Calculated properties

At the DFT (r2SCAN) level, a nearest-neighbor V_O–Sr_Hf pair in monoclinic hafnium oxide [P21/c] (O site with Hf coordination number 3 and average bond distance 2.08 Å, supercell moment 1 μB for charge +1, 0 μB for charge 0) (remark: one charge is never the lowest (negative U); one charge would lose its carrier to a band; the host also self-traps holes; such energies were too low in their lab check) shows a vertical photoionization energy (hole release from charge +1) of 0.94 eV.